Calculated properties

At the r²SCAN+rVV10 level, the reaction Ru(acac)2(CO)2 → Ru(acac)2(CO)* + CO (Ru(acac)2(CO)2 = bis(acetylacetonato)dicarbonylruthenium) on TiN(111) + 1 ML O (next-layer N sites) + 1/3 ML H (on O) (1.62 nm² periodic slab model) (remark: this method missed its lab check on barriers; the saddle may be that of another motion) shows an activation barrier from the adsorbed state of 1.92 eV and a ΔE‡ relative to the separated reactants of 0.85 eV.